Calculated properties

AlN (wurtzite), In content 8.33% and La content 8.33% of cation sites, stress-free, one quasi-random Al40In4La4N48 cell, uniform polarization reversal through the layered hexagonal structure; PBEsol (remark: not checked against measurements); switching barrier 266.5 meV per formula unit; energy of the reversed state relative to the start, with the dopants left in place 4.2 meV per formula unit; spontaneous polarization (half the charge switched along c) 124.3 μC/cm²
Nb,N-codoped polar orthorhombic ZrO2 (Pca2₁) with Nb on 6.25% of cation sites and N on 3.12% of anion sites, stress-free, one quasi-random Zr30Nb2O62N2 cell, uniform polarization reversal with oxygen crossing the cation planes, through Pbcm; HSE06 on r2SCAN+rVV10 geometries (remark: not checked against measurements); switching barrier 158.1 meV per formula unit
wurtzite AlN with Li on 8.33% of the cation sites and Ta on 8.33% of the cation sites, stress-free, one quasi-random Al40Li4Ta4N48 cell, uniform polarization reversal through the layered hexagonal structure; r2SCAN (remark: not checked against measurements); switching barrier 89.2 meV per formula unit; energy of the reversed state relative to the start, with the dopants left in place -7.7 meV per formula unit; spontaneous polarization (half the charge switched along c) 119.5 μC/cm²
Be-doped polar orthorhombic ZrO2 (Pca2₁) with Be on 3.12% of cation sites and charge-compensating vacancies on 1.56% of O sites, (001) film at -2% biaxial strain, one quasi-random Zr31BeO63 cell, uniform polarization reversal through the tetragonal structure; r2SCAN+rVV10 (remark: not checked against measurements; the path passes a structure below both polar states); switching barrier 21.3 meV per formula unit
La-doped polar orthorhombic Hf0.25Zr0.75O2 (Pca2₁) with La on 6.25% of cation sites and charge-compensating vacancies on 1.56% of O sites, stress-free, one quasi-random Zr23Hf7La2O63 cell, uniform polarization reversal with the polar and spacer layers swapping roles; r2SCAN+rVV10 (remark: not checked against measurements); switching barrier 41.3 meV per formula unit; energy of the reversed state relative to the start, with the dopants left in place 27.0 meV per formula unit; spontaneous polarization (half the charge switched along c) 45.6 μC/cm²
wz-ZnO with a cation-site Cd concentration of 25%, (0001) film at -1% biaxial strain, one quasi-random Zn36Cd12O48 cell, lowest unconstrained path found for polarization reversal in 48 formula units; LDA (remark: not checked against measurements); switching barrier 65.2 meV per formula unit
Lu-doped polar orthorhombic HfO2 (Pca2₁) with Lu on 6.25% of cation sites and charge-compensating vacancies on 1.56% of O sites, (111) film at 0% biaxial strain, one quasi-random Hf30Lu2O63 cell, lowest unconstrained path found for polarization reversal in 32 formula units; HSE06 on r2SCAN+rVV10 geometries (remark: not checked against measurements); switching barrier 43.6 meV per formula unit
Ba-doped polar orthorhombic Hf0.5Zr0.5O2 (Pca2₁) with Ba on 3.12% of cation sites and charge-compensating vacancies on 1.56% of O sites, (111) film at +2% biaxial strain, one quasi-random Zr16Hf15BaO63 cell, uniform polarization reversal with oxygen crossing the cation planes, through Pbcm; r2SCAN (remark: not checked against measurements); switching barrier 164.6 meV per formula unit; energy of the reversed state relative to the start, with the dopants left in place 2.1 meV per formula unit; spontaneous polarization (half the charge switched along c) 70.0 μC/cm²